Q: What does HSE06+D3(BJ) give for Br incorporated on the S sublattice ($\mathrm{Br_{S}}$) (site 1 of 3) in HfSn$_3$S$_4$Se$_4$ [#1] (sublattice concentration 1/12)?
A: The substitution energy is -0.21 eV.

Q: What does PET-OMAD-S (machine-learned potential) give for Ge incorporated on the As sublattice ($\mathrm{Ge_{As}}$) in CaRu$_2$As$_2$ [#139] (sublattice concentration 1/10)?
A: The substitution energy is 0.08 eV.

Q: What does DFT (PBEsol) give for Ni incorporated on the Cr sublattice ($\mathrm{Ni_{Cr}}$) in CrPt$_2$Pd [#123] (sublattice concentration 1/8) (remark: doubtful)?
A: The substitution energy is 0.61 eV.

Q: What does HSE06 hybrid DFT give for Cd incorporated on the Sn sublattice ($\mathrm{Cd_{Sn}}$) (site 3 of 3) in Sr$_2$MgPt$_2$Sn$_3$ [#8] (sublattice concentration 1/12)?
A: The substitution energy is 0.68 eV.

Q: What does WC give for La incorporated on the Ca sublattice ($\mathrm{La_{Ca}}$) in kutnahorite (CaMnC$_2$O$_6$) (sublattice concentration 1/4) (remark: doubtful: it includes the strain energy of another functional's geometry)?
A: The substitution energy is 1.47 eV.

Q: What does DFT (PBEsol) give for As incorporated on the N sublattice ($\mathrm{As_{N}}$) (next to 3 Sc and 3 Zr) in Sc$_3$Zr$_5$N$_8$ [#166] (sublattice concentration 1/16)?
A: The substitution energy is 4.56 eV.

Task: estimate the r2SCAN meta-GGA result for Sb incorporated on the Ta sublattice ($\mathrm{Sb_{Ta}}$) in TaSi$_4$C$_5$ [#156] (sublattice concentration 1/4).
Answer: substitution energy 3.35 eV

Q: What does r2SCAN meta-GGA give for Ni incorporated on the Rh sublattice ($\mathrm{Ni_{Rh}}$) in RhIrAl$_4$ [#123] (sublattice concentration 1/4)?
A: The substitution energy is 1.07 eV.

Q: What does r2SCAN meta-GGA give for Mn substituting for Ca in Ca2Ga2O5 [Ima2] (1 in 8)?
A: The substitution energy is 3.36 eV.

Q: What does HSE06 hybrid DFT give for In incorporated on the Mg sublattice ($\mathrm{In_{Mg}}$) (site 2 of 4) in Ca$_3$Mg$_7$Ag$_4$ [#12] (sublattice concentration 1/21)?
A: The substitution energy is -0.42 eV.

Q: What does r²SCAN+D3(BJ) give for P incorporated on the Te sublattice ($\mathrm{P_{Te}}$) (site 1 of 3) in Mg$_2$CdTe$_3$ [#9] (sublattice concentration 1/18) (remark: doubtful: it includes the strain energy of another functional's geometry)?
A: The substitution energy is 2.13 eV.

Q: What does HSE06 hybrid DFT give for Cu incorporated on the Ru sublattice ($\mathrm{Cu_{Ru}}$) in SrRuGe$_3$ [#107] (sublattice concentration 1/5) (remark: doubtful: it includes the strain energy of another functional's geometry)?
A: The substitution energy is 0.30 eV.

Q: What does r2SCAN meta-GGA give for Ag incorporated on the Cu sublattice ($\mathrm{Ag_{Cu}}$) (4-fold site) in MgCu$_5$O$_8$ [#119] (sublattice concentration 1/10) (remark: not the ground state; doubtful: this method may have relaxed the cell to another structure than the given one)?
A: The substitution energy is 1.62 eV.

Task: estimate the r2SCAN meta-GGA result for As incorporated on the S sublattice ($\mathrm{As_{S}}$) (site 1 of 3) in wurtzite-stannite copper zinc germanium sulfide [#31] (sublattice concentration 1/16).
Answer: substitution energy 1.54 eV

Q: What does r²SCAN+SOC give for As substituting for Te in Ba2GeTe2F2 [P-4m2] (1 in 8) (remark: doubtful: it includes the strain energy of another functional's geometry)?
A: The substitution energy is 1.20 eV.

Q: What does GAM give for In incorporated on the Au sublattice ($\mathrm{In_{Au}}$) (next to 10 Ag and 2 Au) in Au$_3$Ag$_7$ [#2] (sublattice concentration 1/9) (remark: doubtful: it includes the strain energy of another functional's geometry)?
A: The substitution energy is -0.18 eV.

Task: estimate the MS0 result for Pt incorporated on the Rh sublattice ($\mathrm{Pt_{Rh}}$) in KRhTe$_2$ [#160] (sublattice concentration 1/7) (remark: doubtful: it includes the strain energy of another functional's geometry).
Answer: substitution energy 0.84 eV

Q: What does optB88-vdW give for Cu incorporated on the Mn sublattice ($\mathrm{Cu_{Mn}}$) in MnFe$_3$N$_4$ [#121] (sublattice concentration 1/4) (remark: doubtful: it includes the strain energy of another functional's geometry)?
A: The substitution energy is 1.72 eV.

Task: estimate the PET-OMAD-S (machine-learned potential) result for Nb incorporated on the Hf sublattice ($\mathrm{Nb_{Hf}}$) in HfPd$_4$Al$_3$ [#166] (sublattice concentration 1/4).
Answer: substitution energy 1.32 eV

Q: What does HSE06 hybrid DFT give for Ba incorporated on the Rb sublattice ($\mathrm{Ba_{Rb}}$) (site 1 of 2) in rubidium hexafluorogermanate (Rb$_2$GeF$_6$) [#186] (sublattice concentration 1/8)?
A: The substitution energy is -0.25 eV.

Q: What does HSE06 hybrid DFT give for Ge incorporated on the Sb sublattice ($\mathrm{Ge_{Sb}}$) (4-fold site) in Sr$_2$Ag$_4$BiSb$_3$ [#115] (sublattice concentration 1/12) (remark: doubtful)?
A: The substitution energy is 0.36 eV.

Task: estimate the HSE06 hybrid DFT result for Cd incorporated on the Zn sublattice ($\mathrm{Cd_{Zn}}$) (next to 12 Ni, 1 Zn and 3 Zr) in ZrNi$_8$Zn$_3$ [#156] (sublattice concentration 1/9).
Answer: substitution energy 0.30 eV

Q: What does r²SCAN+rVV10 give for P incorporated on the Si sublattice ($\mathrm{P_{Si}}$) (site 2 of 4) in SnSi$_4$ [#15] (sublattice concentration 1/24) (remark: doubtful)?
A: The substitution energy is 0.09 eV.

Task: estimate the DFT (PBEsol) result for K incorporated on the Na sublattice ($\mathrm{K_{Na}}$) in sodium tetrachlorogallate (NaGaCl$_4$) [#19] (sublattice concentration 1/4).
Answer: substitution energy -0.55 eV